Computed values

Compound; Space group; Theory; Remark; Formation energy [eV/atom]
Al₂InAg₃Se₆; No. 82; mBEEF; doubtful: it includes the strain energy of another functional's geometry; -0.63
YAgSe2; P3m1; LDA; doubtful: it includes the strain energy of another functional's geometry; -1.17